* hexagonal niobium molybdenum nitride (NbMoN2) (No. 187), (11-20) surface, 4.4 Å film: DFT (PBEsol) vacuum work function 4.09 eV
* tetragonal intermetallic Fe2CoPd(110) slab (No. 123), 5.7 Å film: DFT (PBEsol) vacuum work function 4.87 eV
* TaNb (Cmmm), (010) surface, 9.3 Å film: DFT (PBE) vacuum work function 4.69 eV
* monoclinic vanadium tin sulfide (VSnS4) (No. 10), 2D slab, 3 layers: DFT (r2SCAN) (remark: doubtful) vacuum work function 6.28 eV
* cubic intermetallic Fe3Al(110) slab (No. 225), 6.0 Å film: DFT (r2SCAN) vacuum work function 4.77 eV
* tetragonal intermetallic PtCuAl4(100) slab (No. 97), 6.1 Å film: DFT (PBE) vacuum work function 4.35 eV
* orthorhombic hafnium tantalum silicide (HfTaSi) (No. 46), (010) surface, 12.6 Å film: DFT (PBEsol) vacuum work function 3.52 eV
* TaNb2N3 (P-62m), (10-10) surface, 4.5 Å film: r2SCAN+rVV10 vacuum work function 4.25 eV
* rhombohedral intermetallic CoAg(11-20) slab (No. 166), 5.4 Å film: revPBE vacuum work function 3.77 eV
* α-TiPd(100) slab, 11.5 Å film: DFT (r2SCAN) vacuum work function 4.16 eV
* monoclinic scandium gallium nitride (Sc3Ga2N5) (No. 12), (001) surface, 4.9 Å film: DFT (PBEsol) (remark: doubtful) vacuum work function 5.04 eV
* tungsten telluride (WTe2), 2D slab: DFT (PBE) vacuum work function 4.35 eV
* rutile-type VF2(001) slab, 4.9 Å film: PW91 vacuum work function 2.80 eV
* Co3Pd2, (001) film, about 8 Å thick ({210} on the underlying cubic axes), with Cu for the outermost Pd: DFT (PBEsol) vacuum work function 4.51 eV
* LaSe, (110) film, about 8 Å thick: DFT (PBEsol) vacuum work function 2.53 eV
* copper oxide (CuO), (101)-cut slab, about 8 Å thick, with Se for the outermost O: PBE+U (remark: doubtful) vacuum work function 5.03 eV
* orthorhombic intermetallic Y3Ru(100) slab (No. 62), 7.2 Å film: r2SCAN+rVV10 vacuum work function 2.68 eV
* D022 NbPd3(100) slab (No. 139), 7.9 Å film: DFT (PBE) vacuum work function 4.66 eV
* tetragonal tantalum titanium carbide (Ta2TiC3) (No. 139), (001) surface, 13.2 Å film: DFT (LDA) vacuum work function 3.93 eV
* Ga-I(010) slab, 19.1 Å film: r2SCAN+D3(BJ) vacuum work function 4.84 eV [expt.: Ga (Cmce): work function 4.25 eV]
* orthorhombic hafnium zirconium carbide (Hf2ZrC3) (No. 71), (001) surface, 4.9 Å film: DFT (r2SCAN) vacuum work function 3.64 eV
* molybdenum niobium vanadium sulfide (Mo3Nb2VS12), 2D slab: DFT (PBE) vacuum work function 6.01 eV
* tetragonal intermetallic RuAl2(110) slab (No. 139), 8.8 Å film: DFT (PBE) vacuum work function 4.26 eV
* WC-type WN(11-20) slab, 8.6 Å film: DFT (PBE) vacuum work function 4.48 eV [expt.: WN (phase not stated): work function 5 eV]